optB86b-vdW predicts that an antiparallel bilayer of HfSe2 midway between AbC AcB and AbC BaC stacking (at +4% biaxial strain, sites lettered from the bottom, anions in capitals) (remark: not checked against measurements; sensitive to the choice of valence shells) has an energy measured from that of the AbC AcB stacking sequence of 14.13 meV per unit cell and a vdW gap d_vdW (atomic plane to atomic plane) of 3.216 Å.
rev-vdW-DF2 gives monolayer HfS2 on monolayer ZrS2 in antiparallel AbC BaC stacking (site order bottom to top, uppercase = anion, coherently strained layers) (remark: not checked against measurements; sensitive to the choice of valence shells) an energy measured from that of the AbC AcB stacking sequence of 2.45 meV per unit cell and a vdW gap d_vdW (atomic plane to atomic plane) of 3.009 Å.
HSE06-D3(BJ) on r²SCAN+rVV10 geometries predicts that an antiparallel bilayer of PtSe2 on HfSe2 in AbC CbA stacking (site order bottom to top, uppercase = anion, coherently strained layers) (remark: not checked against measurements; sensitive to the layer spacing, which this method didn't relax) has an energy measured from that of the AbC AcB stacking sequence of 147.58 meV per unit cell.
DFT-LDA predicts that a stack of two oppositely oriented SnSe2 monolayers halfway between the AbC AcB and AbC BaC arrangements (+4% in-plane biaxial strain, sites labeled bottom to top, uppercase for anions and lowercase for cations) (remark: not checked against measurements) has an energy measured from that of the AbC AcB stacking sequence of 46.51 meV per unit cell and a vdW gap d_vdW (atomic plane to atomic plane) of 2.668 Å.
r²SCAN+rVV10 gives monolayer SnS2 on monolayer ZrS2 in antiparallel AbC BaC stacking (site order bottom to top, uppercase = anion, coherently strained layers) (remark: not checked against measurements) an energy measured from that of the AbC AcB stacking sequence of 11.91 meV per unit cell, a vdW gap d_vdW (atomic plane to atomic plane) of 3.104 Å, an electrostatic potential of the top vacuum region relative to the bottom one of -25.9 mV, an interlayer shear mode frequency in the rigid-layer approximation of 15.3 cm-1, an interlayer breathing mode of rigid layers of 34.7 cm-1 and a 2D electron density lost by the bottom layer to the top layer of 0.95 ×10¹² cm⁻².
HSE06-D3(BJ) on r²SCAN+rVV10 geometries predicts that an antiparallel bilayer of HfS2 midway between AbC AcB and AbC BaC stacking (at -4% biaxial strain, sites lettered from the bottom, anions in capitals) (remark: not checked against measurements; sensitive to the layer spacing, which this method didn't relax) has an energy measured from that of the AbC AcB stacking sequence of 16.63 meV per unit cell.
DFT-LDA gives an antiparallel bilayer of ZrSe2 in AbC CbA stacking (at -4% biaxial strain, sites lettered from the bottom, anions in capitals) (remark: not checked against measurements; rough, as the gap is nearly or fully closed) an energy measured from that of the AbC AcB stacking sequence of 56.94 meV per unit cell and a vdW gap d_vdW (atomic plane to atomic plane) of 3.355 Å.
HSE06-D3(BJ) on r²SCAN+rVV10 geometries gives a stack of two oppositely oriented PtS2 monolayers halfway between the AbC AcB and AbC BaC arrangements (-2% in-plane biaxial strain, sites labeled bottom to top, uppercase for anions and lowercase for cations) (remark: not checked against measurements; sensitive to the layer spacing, which this method didn't relax) an energy measured from that of the AbC AcB stacking sequence of 33.01 meV per unit cell.